* InP (F-43m), As on P's site at the In core of the 90° Shockley partial, Burgers vector 1/6⟨112⟩, line along ⟨110⟩, glide plane (111), core structure: glide set, with the double-period reconstruction, one defect per 16.7 Å of line: r2SCAN distance from As to its nearest atom (in the bulk, charge 0) 2.62 Å, Löwdin charge of As (in the bulk, charge 0) -0.26 e, relaxation volume (in the bulk, charge 0) 5.1 Å³
* I-covered Ti5Si3(0001) surface with Si/Ti termination (atomic I adlayer), A = 1.44 nm²: optB88-vdW//rev-vdW-DF2 (remark: not checked against measurements) mean formation energy per adsorbate (2.1 per nm², against I2(g)) -2.94 eV
* amorphous InGaZnO4 generated with a cooling rate of 3 K/ps, O atom (neighbours Ga at 1.87 Å (which has 4 O), Zn at 1.99 Å (4 O), In at 2.04 Å (5 O)), undefected host, quenched structure no. 2: r2SCAN (remark: not checked against measurements; a learned potential made the glass) initial-state O 1s binding-energy shift (relative to its element's mean in the defect-free film) 0.12 eV
* SiBrCl2 adsorbed on Si-terminated TaSi2(10-12): RPBE//rev-vdW-DF2 (remark: the same calculation in rev-vdW-DF2 missed its lab check; some starts fell apart, so it may be short-lived) formation energy (against HCl(g), SiH4(g), HBr(g) and H2(g)) -2.15 eV